Calculations on Hf2Cu2GeSiAs2 (P-4m2) with r2SCAN yield a ΔEf of -0.57 eV atom⁻¹.
Calculations on FeIr3Nb4 (I4/mmm) with rev-vdW-DF2 (remark: doubtful: it includes the strain energy of another functional's geometry) yield a ΔEf of -0.35 eV atom⁻¹.
Calculations on AlGaS2Se (Cm) with LDA yield a ΔEf of -0.89 eV atom⁻¹.
With LDA, we obtain for MoCrPt6 (P4/mmm) (remark: doubtful: it includes the strain energy of another functional's geometry) a ΔEf of -0.19 eV atom⁻¹.
With MACE-MPA-0 (machine-learned potential), we obtain for LaSb5Y4 (I4/m) a ΔEf of -1.18 eV atom⁻¹.
With r2SCAN, we obtain for Al5Ni2Ru2Si3 (Fmm2) a ΔEf of -0.45 eV atom⁻¹.
Calculations on Hf2TiGeO8 (Cmmm) with PBEsol yield a ΔEf of -2.99 eV atom⁻¹.
Calculations on AsCuO4 (C2/m) with LDA (remark: doubtful: it includes the strain energy of another functional's geometry) yield a ΔEf of -1.05 eV atom⁻¹.
With SevenNet-l3i5 (machine-learned potential), we obtain for SiNbO4 (I-4m2) a ΔEf of -2.32 eV atom⁻¹.
Calculations on Al4Ge2PtSc2 (I4/mmm) with r2SCAN yield a ΔEf of -0.75 eV atom⁻¹.
With LDA, we obtain for S4Se2VW2 (P3m1) (spin-polarized, FM) (remark: doubtful: it includes the strain energy of another functional's geometry) a ΔEf of -0.91 eV atom⁻¹.
Calculations on HgNa2Se4Sn (I-42m) with r2SCAN yield a ΔEf of -0.74 eV atom⁻¹.